Calculated properties

When the Fe-Rh-In compound FeRh2In [P4/mmm, No. 123] (-4.5% uniaxial strain along [100]) is calculated with MACE-MPA-0 (machine-learned potential), the E(ε) − E(0) is 17.07 meV/atom and the tension-positive uniaxial stress is -8.531 GPa. When Ba3SrTa2O9 [P-3m1] (-1% biaxial strain in the (0001) plane) is calculated with r2SCAN meta-GGA, the E(ε) − E(0) is 1.964 meV/atom and the mean biaxial stress (tension positive) is -2.035 GPa. We ran PET-OMat-S (machine-learned potential) on the Fe-Co compound Fe2Co [P-3m1, No. 164] (-1.5% biaxial strain in the (0001) plane) and found that its E(ε) − E(0) is 6.129 meV/atom and its mean biaxial stress (tension positive) is -5.788 GPa. When the Ca-Mg-Zn-Al compound CaMgZn2Al [I-4m2, No. 119] (-1.5% biaxial strain in the (001) plane) is calculated with HSE06 hybrid DFT (remark: doubtful), the E(ε) − E(0) is 1.972 meV/atom. When sphalerite (zinc sulphide) (-2% biaxial strain in the (111) plane) is calculated with Stillinger-Weber (force field), the E(ε) − E(0) is 6.505 meV/atom and the mean biaxial stress (tension positive) is -3.057 GPa. When Al8P4As3Sb [P3m1] (-0.75% uniaxial strain along [11-20]) is calculated with DFT (PBEsol), the E(ε) − E(0) is 0.433 meV/atom and the tension-positive uniaxial stress is -0.832 GPa. When RbIn4I5 (rubidium indium iodide) [I4/m, No. 87] (+1.5% biaxial strain in the (001) plane) is calculated with DFT (PBEsol), the E(ε) − E(0) is 2.428 meV/atom and the mean biaxial stress (tension positive) is 0.600 GPa. We ran DFT (PBEsol) on BaCaMgTe3 (barium calcium magnesium telluride) [Cmcm, No. 63] (-1.5% biaxial strain in the (100) plane) and found that its E(ε) − E(0) is 2.164 meV/atom and its mean biaxial stress (tension positive) is -0.715 GPa. We ran PET-OMAD-S (machine-learned potential) on Na2CsNbO4 (sodium cesium niobium oxide) [I-42m, No. 121] (-2% biaxial strain in the (001) plane) and found that its E(ε) − E(0) is 3.716 meV/atom and its mean biaxial stress (tension positive) is -1.636 GPa. We ran PET-OMat-S (machine-learned potential) on PdNiGe (palladium nickel germanide) [P4/nmm, No. 129] (+1.5% uniaxial strain along [110]) and found that its E(ε) − E(0) is 1.669 meV/atom and its tension-positive uniaxial stress is 2.527 GPa. We ran DFT-LDA on In3GaP3As [Pm, No. 6] (-1.5% biaxial strain in the (001) plane) and found that its E(ε) − E(0) is 4.928 meV/atom and its mean biaxial stress (tension positive) is -2.133 GPa. We ran DFT (PBEsol) on Al2AsSb [I-42d] (-1.2% biaxial strain in the (001) plane) and found that its E(ε) − E(0) is 2.239 meV/atom and its mean biaxial stress (tension positive) is -1.141 GPa. When B2PAs [P-4m2, No. 115] (-0.75% biaxial strain in the (100) plane) is calculated with r2SCAN meta-GGA, the E(ε) − E(0) is 1.838 meV/atom and the mean biaxial stress (tension positive) is -3.145 GPa. When Cd2Hg3Te5 (cadmium mercury telluride) [R3m, No. 160] (-3% biaxial strain in the (0001) plane, other dimensions held) is calculated with r2SCAN meta-GGA, the E(ε) − E(0) is 20.00 meV/atom and the mean biaxial stress (tension positive) is -3.217 GPa. When InSnF5 (indium tin fluoride) [Immm, No. 71] (+1.5% biaxial strain in the (001) plane, other dimensions held) is calculated with BEEF-vdW, the E(ε) − E(0) is 1.572 meV/atom and the mean biaxial stress (tension positive) is 1.078 GPa. We ran MS-B86bl on ilmenite-type zinc metatitanate [R-3, No. 148] (+0.75% uniaxial strain along [0001]) and found that its E(ε) − E(0) is 0.497 meV/atom and its tension-positive uniaxial stress is 1.725 GPa.